Calculated properties

| crystal | case | method | electron work function [eV] | expt. |
|---|---|---|---|---|
| hexagonal tantalum disilicide (11-20) surface | 3.2 Å thick | r²SCAN+SOC | 4.49 | TaSi2 (P6222): work function = 4.71 eV (298 K) |